compound; symmetry; case; method; remark; result
ZrTi2NiSi4; Pm; W replacing Zr (WZr), 1 of 4 replaced; rVV10; doubtful: it includes the strain energy of another functional's geometry; substitutional energy 1.59 eV
Au9Ag2Sn; P4/mmm; neutral Ag vacancy (VAg), 24-atom host supercell, chemical potentials taken from the elemental phases; HSE; doubtful: it includes the strain energy of another functional's geometry; energy of formation 0.77 eV
TiIr2RhAl4; R-3m; -; r²SCAN; not the ground state; "lattice constant a 4.288 Å; lattice parameter c 20.98 Å"
MnPt2Zn8; Immm; -; r2SCAN+rVV10; not the ground state; volume 14.3 Å3/atom
InAl2As3; Pmn21; (100) surface, 6.2 Å film; r2SCAN+D3(BJ)-ATM; -; ionisation energy 5.50 eV
RbSc5Te8; C2/m; -; r²SCAN; doubtful; me* 0.55 m_e
AgCu3; -; film, in (110) orientation,, ~8 Å slab cut parallel to the {100} planes of the cubic parent structure; GGA-PBEsol; doubtful; D(E) averaged from about 0.2 eV below to about 0.2 eV above EF 0.359 states/eV per atom
MnRuCoSn; F-43m; -; MACE-MPA-0 (machine-learned potential); -; lowest zone-centre optic mode frequency (negative when imaginary) 183.9 cm⁻¹
LuAlSi; Cmcm; (110) surface, 14.7 Å film; HSE; -; D(E) averaged from about 0.2 eV below to about 0.2 eV above EF 0.332 states/eV per atom
LiIrF6; R-3; neutral Ir vacancy (VIr), 32 atoms per supercell; r²SCAN; -; "average outward displacement of the defect's nearest neighbors 0.201 Å; maximum atomic displacement in the host lattice 0.256 Å"
CsCu2Cl2I; P2_1/m; neutral I interstitial (I_i), 24-atom host supercell, chemical potentials taken from the elemental phases; HSE; doubtful: it includes the strain energy of another functional's geometry; energy of formation 2.11 eV
In3Se4; C2/m; (110) surface, t_film = 11.4 Å; HSE; -; vacuum work function 4.51 eV
MgBe2P2; P-3m1; (11-20) surface, 7.3 Å film; HSEsol; -; calculated band-gap energy 1.92 eV
YAuCuSi2; I-4m2; (100) surface, 8.1 Å film; HSE; doubtful; D(E) averaged from about 0.2 eV below to about 0.2 eV above EF 0.309 states/eV per atom
NbNiSn; P63/mmc; In substituting for Sn, 1 in 12; r²SCAN; -; "lattice constant a 4.402 Å; lattice parameter c 5.825 Å; average of the 3 shortest interatomic distances from the doping site 2.548 Å; relative change in volume per atom -0.006 %"
BaN3Cl; P2_1/m; -; HSE; -; minimum distance between any two atoms 1.157 Å
TiAu4; I4/m; (101) surface, 16.9 Å film; HSE; -; vacuum work function 5.03 eV
Ca4SbTe2Br; Cccm; -; sX-LDA; -; "strong-absorption onset (α = 10 μm⁻¹) 2.417 eV; optical reflectance for 589 nm light 24.59 %; optical constant n at 589 nm 2.955; extinction coefficient at 589 nm 0.182; optical constant n at 193 nm 1.742; extinction coefficient at 193 nm 1.831"
SrY2S3; P-3m1; Se replacing S (SeS) (next to 6 Y), 1 of 12 replaced; vdW-DF3-opt2; -; D(E) averaged from about 0.4 eV below to about 0.4 eV above EF 0.331 states/eV per atom
Mg2ZnCdS4; Cm; -; PBEsol+D3(BJ); -; reciprocal of the direction-averaged inverse hole effective mass 0.526 m_e
Ti5VC2N4; Cm; W replacing Ti (W_Ti) (site 4 of 5), 1 of 15 replaced; mBEEF; -; D(E) averaged from about 0.4 eV below to about 0.4 eV above EF 0.393 states/eV per atom
Rb3Tl3Cl2Br4; Cm; -; MS1; doubtful: it includes the strain energy of another functional's geometry; E_f -1.46 eV/atom
Cs2RbI3; Immm; (100) surface, t_film = 5.3 Å; GGA-PBEsol; -; conduction band minimum below the vacuum level 1.57 eV
LaIrCoO6; P312; (11-20) surface, t_film = 10.1 Å; r2SCAN+rVV10; doubtful: the run may have ended in a false, metastable or unconverged electronic or spin state; magnetic moment 0.32 μB per atom
VRuGa; I4mm; -; SG4; doubtful: it includes the strain energy of another functional's geometry; E_f -0.38 eV/atom
Sc6RuGa2; P-62m; -; LDA; doubtful: it includes the strain energy of another functional's geometry; E_f -0.47 eV/atom
VHfTaO6; P4_2nm; (100) surface, t_film = 9.5 Å; HSE; -; surface energy γ 1.24 J/m^2
NaLiBe2As2; P-3m1; (11-20) surface, t_film = 5.7 Å; PET-OMAD-S+D3(BJ) (machine-learned potential); -; surface energy γ 1.03 J/m^2
Mg4ScZn5; P4/mmm; (101) surface, t_film = 12.8 Å; r²SCAN; -; vacuum work function 3.89 eV
WMoSeTe3; Pmn2_1; nanosheet, thickness of 2 layers; HSE; -; calculated band-gap energy 1.25 eV
Pt2CuZn; R-3m; (11-20) surface, 6.9 Å film; r²SCAN; -; D(E) averaged from about 0.2 eV below to about 0.2 eV above EF 0.630 states/eV per atom
BaRhPd2Ga4; R-3m; -; MACE-MPA-0 (machine-learned potential); without LO-TO splitting; highest optical phonon frequency at Γ 167 cm⁻¹